First-principles data

## a-InGaZnO4 model prepared by cooling at 270 K/ps, In atom (neighbours O at 2.12, 2.17, 2.38, 2.42 and 2.47 Å; nearest metal Ga at 3.01 Å; 2.26 Å from the defect) with the most spin in its sphere at an O vacancy holding one H (charge 0; as H on metal; the missing O was bonded to 2 In, 1 Ga and 1 Zn; nearest metals In at 2.1 Å, Zn at 2.2 Å, In at 2.3 Å, Ga at 3.2 Å and Ga at 3.4 Å)
LAK on r²SCAN geometries results
remark: not checked against measurements; a learned potential made the glass; it may ionize in a larger cell; the isotropic part lacks core polarization; this form is never the stable one in HSE06
Fermi contact term for ¹¹⁵In: 7052 MHz
smallest-magnitude principal value of the ¹¹⁵In hyperfine tensor: 6978 MHz
A_mid(¹¹⁵In) (hyperfine principal value of intermediate magnitude): 6984 MHz
¹¹⁵In A-tensor principal value (largest by absolute value): 7194 MHz

## amorphous In-Ga-Zn oxide (In:Ga:Zn = 4:2:3), In atom (neighbours O at 2.13, 2.17, 2.19, 2.29, 2.35 and 2.44 Å; nearest metal Zn at 3.07 Å; 3.6 Å from the defect) at an O vacancy holding one H (charge 0; as H on metal; the missing O was bonded to 1 In, 1 Ga and 2 Zn; nearest metals Zn at 1.8 Å, Ga at 1.9 Å, Zn at 2.1 Å, In at 2.6 Å and Zn at 3.3 Å)
HSE06 on r²SCAN geometries results
remark: not checked against measurements; a learned potential made the glass; it may ionize in a larger cell; this method's Ga and In couplings were 30 to 70% too small in two measured radicals; the isotropic part lacks core polarization; this form is never the stable one in HSE06
Fermi contact term for ¹¹⁵In: 207 MHz
smallest-magnitude principal value of the ¹¹⁵In hyperfine tensor: 204 MHz
A_mid(¹¹⁵In) (hyperfine principal value of intermediate magnitude): 204 MHz
¹¹⁵In A-tensor principal value (largest by absolute value): 214 MHz

## amorphous In-Ga mixed oxide with a molar In-to-Ga ratio of 1:2, In atom (neighbours O at 2.11, 2.13, 2.25, 2.26, 2.27 and 2.50 Å; nearest metal Ga at 3.10 Å; 4.33 Å from the defect) at an O vacancy holding one H (charge 0; as H on metal; the missing O was bonded to 4 Ga; nearest metals Ga at 1.7 Å, Ga at 2.0 Å, Ga at 2.1 Å, Ga at 2.1 Å and Ga at 3.3 Å)
LAK on r²SCAN geometries results
remark: not checked against measurements; a learned potential made the glass; the isotropic part lacks core polarization; this form is never the stable one in HSE06
Fermi contact term for ¹¹⁵In: 160 MHz
smallest-magnitude principal value of the ¹¹⁵In hyperfine tensor: 156 MHz
A_mid(¹¹⁵In) (hyperfine principal value of intermediate magnitude): 156 MHz
¹¹⁵In A-tensor principal value (largest by absolute value): 167 MHz